Heusler ZnNi2Ge by PBEsol => lowest zone-centre optic mode frequency (negative when imaginary) 149.3 cm^-1
AlGa5P6 (space group C222, no. 21) by PBEsol (remark: doubtful) => electron effective mass 0.32 mₑ
ordered Hf0.5Ti0.5Ge (space group Amm2, no. 38) by PBE => D(E) averaged from about 0.2 eV below to about 0.2 eV above E_F 0.476 states/eV per atom, mean carrier speed at the Fermi energy 4.106 10⁵ m/s
Cu2SbNi3O8 (space group P63mc, no. 186) by PBE+U => formation energy per atom -1.25 eV per atom